compound & case & functional & remark & result \\
\hline
amorphous MoO$_3$, OH coverage 4.1 nm⁻² (native MoOx model) & reaction O-H* + Hf(NMe2)4 → O-Hf(NMe2)3* + HNMe2 (Hf(NMe2)4 = tetrakis(dimethylamido)hafnium) at a full inhibitor layer of acetic acid (bound by AcOH + OH* → C2H3O2* + H2O; 4.1 per nm²), less one molecule per cell,, 1.46 nm² cell, gas at 10 Pa & transition-state theory on r2SCAN+rVV10 & not checked against measurements; a structure isn't fully relaxed; one patch of a glass that a learned potential made; the reference layer relaxed to a lower form; with estimated vibrations & Arrhenius-form activation energy for release of the gaseous product from the surface at 250 °C 0.83 eV; log10 of the pre-exponential of the product desorption step in s⁻¹ at 250 °C 18.8; lg(k$_{des}$/s⁻¹) for gaseous product desorption, T = 250 °C 10.8 \\
TiN(111) with a full monolayer of O at the next-layer N lattice sites and 1/3 ML H bonded to O & reaction OH* + aniline → NHPh* + H2O, 0.93 nm² cell, gas at 10 Pa & transition-state theory on r2SCAN+rVV10 & not checked against measurements & Arrhenius-form activation energy for release of the gaseous product from the surface at 250 °C 0.60 eV; log10 of the pre-exponential of the product desorption step in s⁻¹ at 250 °C 15.8; lg(k$_{des}$/s⁻¹) for gaseous product desorption, T = 250 °C 10.1 \\
hydroxylated monoclinic HfO2(-111), with 2.3 terminal OH and 2.3 bridging OH per nm² & reaction O-H* + MoO2Cl2 → O-MoO2Cl* + HCl, 1.31 nm² cell, gas at 10 Pa & transition-state theory on r2SCAN+rVV10 & not checked against measurements; with estimated vibrations & Arrhenius-form activation energy for release of the gaseous product from the surface at 250 °C 0.35 eV; log10 of the pre-exponential of the product desorption step in s⁻¹ at 250 °C 15.1; lg(k$_{des}$/s⁻¹) for gaseous product desorption, T = 250 °C 11.7 \\
amorphous Al$_2$O$_3$ surface bearing 7.2 OH groups per nm² & reaction [C2H5O]* + MoCl5 → Cl* + [C2H5O]MoCl4 at a full inhibitor layer of ethanol (bound by EtOH + OH* → C2H5O* + H2O; 5.4 per nm²), 1.11 nm² cell, gas at 10 Pa & transition-state theory on optB88-vdW//r2SCAN+rVV10 & not checked against measurements; in the adsorbed product the ligand only bridges to the surface; one patch of a glass that a learned potential made; the slab has a lower form; with estimated vibrations & Arrhenius-form activation energy for release of the gaseous product from the surface at 400 °C 1.47 eV; lg(k$_{des}$/s⁻¹) for gaseous product desorption, T = 400 °C 9.9 \\
bare Ru(0001) & reaction [C2H5O]* + Ru(dmbd)(CO)3 → [C2H5O]Ru(dmbd)(CO)2* + CO (Ru(dmbd)(CO)3 = tricarbonyl(2,3-dimethylbutadiene)ruthenium) at a full inhibitor layer of ethanol (bound by EtOH → C2H5O* + ½ H2; 5.7 per nm²), less one molecule per cell,, 1.57 nm² cell, gas at 10 Pa & transition-state theory on r2SCAN+rVV10 & not checked against measurements; with estimated vibrations & Arrhenius-form activation energy for release of the gaseous product from the surface at 250 °C 1.28 eV; log10 of the pre-exponential of the product desorption step in s⁻¹ at 250 °C 15.0; lg(k$_{des}$/s⁻¹) for gaseous product desorption, T = 250 °C 2.7 \\
methylated a-SiO$_2$ representing SiOCH, with surface densities of 2.8 nm⁻² for Si-CH$_3$ and 1.4 nm⁻² for OH & reaction O-H* + SiMe2Cl2 → O-SiMe2Cl* + HCl (SiMe2Cl2 = dichlorodimethylsilane), 1.45 nm² cell, gas at 10 Pa & transition-state theory on r2SCAN+rVV10 & not checked against measurements; one patch of a glass that a learned potential made; the slab may have a lower form & Arrhenius-form activation energy for release of the gaseous product from the surface at 250 °C 0.23 eV; log10 of the pre-exponential of the product desorption step in s⁻¹ at 250 °C 14.6; lg(k$_{des}$/s⁻¹) for gaseous product desorption, T = 250 °C 12.4 \\
amorphous Ta2O5 with 4.7 OH per nm² & reaction OH* + aniline → NHPh* + H2O, 1.27 nm² cell, gas at 10 Pa & transition-state theory on HSE06-D3(BJ)//r2SCAN+rVV10 & not checked against measurements; one patch of a glass that a learned potential made; the slab has a lower form & Arrhenius-form activation energy for release of the gaseous product from the surface at 250 °C 0.40 eV; lg(k$_{des}$/s⁻¹) for gaseous product desorption, T = 250 °C 12.3 \\
bare Mo(110) surface & reaction C2H5S* + H2 → C2H6S + H* at a full inhibitor layer of diethyl sulfide (bound by Et2S → C2H5S* + C2H5*; 2.6 per nm²), 1.54 nm² cell, gas at 10 Pa & transition-state theory on r2SCAN+rVV10 & this method missed its lab check on layers' densities and losses; the reference surface relaxed to a lower form & Arrhenius-form activation energy for release of the gaseous product from the surface at 250 °C 1.52 eV; log10 of the pre-exponential of the product desorption step in s⁻¹ at 250 °C 18.0; lg(k$_{des}$/s⁻¹) for gaseous product desorption, T = 250 °C 3.4 \\
amorphous TiO2 with 4.1 OH per nm² & reaction O-H* + Ru(EtCp)2 → O-Ru(EtCp)* + EtCpH (Ru(EtCp)2 = bis(ethylcyclopentadienyl)ruthenium) at a full inhibitor layer of bis(dimethylamino)dimethylsilane (bound by SiMe2(NMe2)2 + H* → SiC4H12N* + C2H7N; 2.0 per nm²), 1.46 nm² cell, gas at 10 Pa & transition-state theory on HSE06-D3(BJ)//r2SCAN+rVV10 & not checked against measurements; one patch of a glass that a learned potential made; with estimated vibrations & Arrhenius-form activation energy for release of the gaseous product from the surface at 250 °C 0.58 eV; lg(k$_{des}$/s⁻¹) for gaseous product desorption, T = 250 °C 12.7 \\
amorphous Si$_3$N$_4$ film surface with NH$_2$ and NH site densities of 4.3 and 4.3 nm⁻², respectively & reaction N-H* + HfCl4 → N-HfCl3* + HCl at a full inhibitor layer of butanal (bound by butanal → C4H8O*; 0.9 per nm²), 1.16 nm² cell, gas at 10 Pa & transition-state theory on HSE06-D3(BJ)//r2SCAN+rVV10 & not checked against measurements; its edge-sharing tetrahedra may be unusually reactive; one patch of a glass that a learned potential made; the slab has a lower form; with estimated vibrations & Arrhenius-form activation energy for release of the gaseous product from the surface at 250 °C 0.40 eV; lg(k$_{des}$/s⁻¹) for gaseous product desorption, T = 250 °C 11.9 \\
bare W(110) & reaction C6H9* + H2 → hexyne + H* at a full inhibitor layer of 3-hexyne (bound by hexyne → C6H9* + ½ H2; 3.4 per nm²), 1.48 nm² cell, gas at 10 Pa & transition-state theory on r2SCAN+rVV10 & this method missed its lab check on layers' densities and losses & Arrhenius-form activation energy for release of the gaseous product from the surface at 250 °C 4.10 eV; log10 of the pre-exponential of the product desorption step in s⁻¹ at 250 °C 20.6; lg(k$_{des}$/s⁻¹) for gaseous product desorption, T = 250 °C -18.9 \\
Cu2O(100) with 5.6 bridging OH per nm² (a model of copper's native oxide) & reaction O-H* + Ru(dmpd)2 → O-Ru(dmpd)* + Hdmpd (Ru(dmpd)2 = bis(2,4-dimethylpentadienyl)ruthenium), 1.43 nm² cell, gas at 10 Pa & transition-state theory on r2SCAN+rVV10 & not checked against measurements & Arrhenius-form activation energy for release of the gaseous product from the surface at 250 °C 0.98 eV; log10 of the pre-exponential of the product desorption step in s⁻¹ at 250 °C 19.4; lg(k$_{des}$/s⁻¹) for gaseous product desorption, T = 250 °C 10.0 \\
hydroxylated hexagonal La$_2$O$_3$(0001) (10.0 OH/nm²) & reaction O-H* + SiMe3(NMe2) → O-SiMe3* + HNMe2 (SiMe3(NMe2) = (dimethylamino)trimethylsilane), 1.20 nm² cell, gas at 10 Pa & transition-state theory on r2SCAN+rVV10 & not checked against measurements; the slab has a lower form; the surface has many forms, and lower ones may exist & Arrhenius-form activation energy for release of the gaseous product from the surface at 250 °C 0.55 eV; log10 of the pre-exponential of the product desorption step in s⁻¹ at 250 °C 16.3; lg(k$_{des}$/s⁻¹) for gaseous product desorption, T = 250 °C 10.9 \\
bare Co(0001) surface & reaction [C2H5O]* + MoO2Cl2 → Cl* + [C2H5O]MoO2Cl at a full inhibitor layer of ethanol (bound by EtOH → C2H5O* + ½ H2; 5.4 per nm²), 1.47 nm² cell, gas at 10 Pa & transition-state theory on r2SCAN+rVV10 & not checked against measurements; the separated products may be too high; with estimated vibrations & Arrhenius-form activation energy for release of the gaseous product from the surface at 400 °C 1.73 eV; log10 of the pre-exponential of the product desorption step in s⁻¹ at 400 °C 18.4; lg(k$_{des}$/s⁻¹) for gaseous product desorption, T = 400 °C 5.4 \\